DFT results

Q: What does r2SCAN+rVV10 give for the reaction Si-O + NH3 → Si-NH2 + H-O of one molecule with one Si-O bond in F-doped silicon oxide (SiOF) with 7 at.% F (amorphous Si36F8O68 model) (at one 1.61 Å bond picked for a low transition state, with the attacked Si bonded to 1 F and 3 O, and the leaving O to 2 Si at an angle of 135° to the bond, with the molecule beside it, before it reacts) (remark: the glass is a bond-switching model; other bonds change too)?
A: The Bader charge of the attacked Si is 3.26 e, the Bader charge of the leaving O is -1.64 e, the Bader charge of the molecule's N is -1.26 e and the Bader charge of the transferred H is 0.43 e.

Task: estimate the r2SCAN+rVV10 result for the reaction Si-H + NH3 → Si-NH2 + H2 of one molecule with one Si-H bond in non-crystalline SiC hydrogenated to 42 at.% H (cell formula Si40C44H60) (at one 1.49 Å bond picked for a low transition state, with the attacked Si bonded to 1 H and 3 C, and the leaving H to 1 Si, in the product) (remark: the glass is a bond-switching model).
Answer: Bader charge of the attacked Si 2.88 e and Bader charge of the molecule's N -1.64 e

Task: estimate the r2SCAN+rVV10 result for the reaction Si-H + HBr → Si-Br + H2 of one molecule with one Si-H bond in amorphous silicon nitride with 20 at.% incorporated H (SiN:H, simulated as Si44N62H26) (at one 1.48 Å bond picked for a low transition state, with the attacked Si bonded to H at 1.48, N at 1.72, N at 1.73 and N at 1.75 Å, and the leaving H to 1 Si, at the transition state) (remark: the glass is a bond-switching model).
Answer: Bader charge of the attacked Si 2.94 e, Bader charge of the leaving H -0.03 e, Bader charge of the molecule's Br -0.70 e and Bader charge of the transferred H 0.00 e

Q: What does r2SCAN+rVV10 give for the reaction Si-N + H2O → Si-OH + H-N of one molecule with one Si-N bond in amorphous hydrogenated silicon-rich nitride (SiN:H) with 13 atomic percent hydrogen (simulation cell Si52N56H16) (reactant state with the molecule at one representative scissile bond (1.71 Å), target Si centre bound to 4 N, leaving-group N bound to 3 Si at 105° and 117° to the scissile bond) (remark: the glass is a bond-switching model)?
A: The Bader charge of the attacked Si is 3.08 e, the Bader charge of the leaving N is -2.31 e, the Bader charge of the molecule's O is -1.28 e and the Bader charge of the transferred H is 0.62 e.

Task: estimate the r2SCAN+rVV10 result for the reaction Si-O + H2O → Si-OH + H-O of one molecule with one Si-O bond in BSG dielectric containing four boron atoms per 15 silicon atoms (represented by Si30B8O72) (TS structure for a 1.62 Å scissile bond chosen as representative, where the attacked silicon has 4 O ligands and the leaving oxygen binds 2 Si at 136° to the bond) (remark: the glass is a bond-switching model; the highest of 2 saddles).
Answer: Bader charge of the attacked Si 3.26 e, Bader charge of the leaving O -1.47 e, Bader charge of the molecule's O -1.42 e and Bader charge of the transferred H 0.66 e

Task: estimate the r2SCAN+rVV10 result for the reaction Si-C + H2O → Si-OH + H-C of one molecule with one Si-C bond in hydrogen-free a-SiOC containing 9 at.% carbon (Si42C10O64 cell) (at one 1.94 Å bond picked for a low transition state, with the attacked Si bonded to 3 O and 1 C, and the leaving C to 4 Si at angles of 106°, 110° and 114° to the bond, before the molecule comes) (remark: the glass is a bond-switching model).
Answer: Bader charge of the attacked Si 3.09 e and Bader charge of the leaving C -2.74 e

Task: estimate the r2SCAN+rVV10 result for the reaction Si-C + H2 → Si-H + H-C of one molecule with one Si-C bond in Si28B24N54C8H10 model of amorphous SiBCN with 8 at.% hydrogen (before exposure to the molecule, at one typical 1.9 Å bond joining the target Si (neighbors: 3 N, 1 C) to the leaving C (neighbors: 2 B, 2 Si, angles to this bond 99°, 107° and 119°)) (remark: the glass is a bond-switching model).
Answer: Bader charge of the attacked Si 3.00 e and Bader charge of the leaving C -2.74 e

Q: What does r2SCAN+rVV10 give for the reaction Si-C + NH3 → Si-NH2 + H-C of one molecule with one Si-C bond in organosilicate glass (SiCOH) with 25% of the bridging O atoms replaced by CH2 (Si32C16O48H32 supercell) (molecule alongside one representative 1.85 Å linkage but not yet reacted, for attack on Si (linked to 2 O, 2 C) with C leaving (linked to 2 H, 2 Si, at 110°/110°/111° to the bond)) (remark: the glass is a bond-switching model)?
A: The Bader charge of the attacked Si is 3.03 e, the Bader charge of the leaving C is -1.45 e, the Bader charge of the molecule's N is -1.19 e and the Bader charge of the transferred H is 0.39 e.

Task: estimate the r2SCAN+rVV10 result for the reaction Si-C + NH3 → Si-NH2 + H-C of one molecule with one Si-C bond in hydrogenated amorphous silicon carbonitride (a-SiCN:H, 21 at.% H, Si46N32C26H28 cell) (after reaction at a single typical site (originally: bond length 1.9 Å, attacked Si with 2 N and 2 C neighbors, departing C with 2 H and 2 Si at 107°, 110° and 112° to the bond)) (remark: the glass is a bond-switching model).
Answer: Bader charge of the attacked Si 3.04 e, Bader charge of the leaving C -0.70 e, Bader charge of the molecule's N -1.68 e and Bader charge of the transferred H 0.01 e

Q: What does r2SCAN+rVV10 give for the reaction Si-O + H2O → Si-OH + H-O of one molecule with one Si-O bond in x = 1.5 composition of a-SiOₓ modeled by Si44O66 (encounter complex before reaction at one typical 1.63 Å bond, first shell of attacked Si: 4 O, of departing O: 2 Si, angle at O 156°) (remark: the glass is a bond-switching model)?
A: The Bader charge of the attacked Si is 3.27 e, the Bader charge of the leaving O is -1.64 e, the Bader charge of the molecule's O is -1.25 e and the Bader charge of the transferred H is 0.61 e.

Task: estimate the r2SCAN+rVV10 result for the reaction Si-O + HF → Si-F + H-O of one molecule with one Si-O bond in amorphous SiO2 of ordinary density, built by bond switching (at one 1.62 Å bond picked for a low transition state, with the attacked Si bonded to 4 O, and the leaving O to 2 Si at an angle of 122° to the bond, with the molecule beside it, before it reacts) (remark: the glass is a bond-switching model).
Answer: Bader charge of the attacked Si 3.26 e, Bader charge of the leaving O -1.62 e, Bader charge of the molecule's F -0.78 e and Bader charge of the transferred H 0.75 e

Q: What does r2SCAN+rVV10 give for the reaction Si-H + HCl → Si-Cl + H2 of one molecule with one Si-H bond in hydrogenated amorphous silicon carbonitride (a-SiCN:H, 39 at.% H, Si36N22C28H54 cell) (at one 1.49 Å bond picked as typical, with the attacked Si bonded to 1 H, 2 N and 1 C, and the leaving H to 1 Si, in the product) (remark: the glass is a bond-switching model)?
A: The Bader charge of the attacked Si is 2.95 e and the Bader charge of the molecule's Cl is -0.78 e.

Q: What does r2SCAN+rVV10 give for the reaction Si-O + HBr → Si-Br + H-O of one molecule with one Si-O bond in PSG with a cation fraction P/(P + Si) of 1/9 (model Si32P4O74) (TS structure for a 1.61 Å scissile bond chosen as representative, where the attacked silicon has 4 O ligands and the leaving oxygen binds 2 Si at 158° to the bond) (remark: the glass is a bond-switching model)?
A: The Bader charge of the attacked Si is 3.17 e, the Bader charge of the leaving O is -1.51 e, the Bader charge of the molecule's Br is -0.63 e and the Bader charge of the transferred H is 0.63 e.

Q: What does r2SCAN+rVV10 give for the reaction Si-O + HCl → Si-Cl + H-O of one molecule with one Si-O bond in amorphous organosilicate dielectric (SiCOH) averaging 0.67 methyl groups per silicon atom (simulated as Si27C18O45H54) (at one 1.64 Å bond picked for a low product, with the attacked Si bonded to 3 O and 1 C, and the leaving O to 2 Si at an angle of 140° to the bond, at the transition state) (remark: the glass is a bond-switching model)?
A: The Bader charge of the attacked Si is 3.05 e, the Bader charge of the leaving O is -1.52 e, the Bader charge of the molecule's Cl is -0.75 e and the Bader charge of the transferred H is 0.66 e.

Q: What does r2SCAN+rVV10 give for the reaction Si-O + NH3 → Si-NH2 + H-O of one molecule with one Si-O bond in organosilicate glass (SiCOH) with CH3/Si = 1 (Si22C22O33H66 model) (final state, one site selected for a low TS, site geometry: d(Si–O) = 1.63 Å, ∠Si–O–Si = 140°, neighbors: 3 O + 1 C (attacked Si), 2 Si (leaving O)) (remark: the glass is a bond-switching model)?
A: The Bader charge of the attacked Si is 3.12 e, the Bader charge of the leaving O is -1.49 e, the Bader charge of the molecule's N is -1.63 e and the Bader charge of the transferred H is 0.64 e.

Q: What does r2SCAN+rVV10 give for the reaction Si-N + HF → Si-F + H-N of one molecule with one Si-N bond in amorphous Hf2Si2O5N2 (at one 1.7 Å bond picked as typical, with the attacked Si bonded to 2 O and 2 N, and the leaving N to 3 Si at angles of 122° and 123° to the bond, before the molecule comes) (remark: a learned potential made the glass)?
A: The Bader charge of the attacked Si is 3.18 e and the Bader charge of the leaving N is -2.33 e.